α-gallium nitride, complex of a Ge-for-Ga substitution and a Ga vacancy, charge +1, spin 3/2, about C1 symmetry, nucleus: Ga with 4 N at 1.92 to 1.97 Å, 4.77 Å from the atom with the most spin
functional: PBEsol on HSE06 geometries
remark: the ground state is unsure
nuclear quadrupole coupling constant (NQCC) of gallium-69: -13.4 MHz
integrated spin magnetization in the atom's Voronoi volume: -0.002 electrons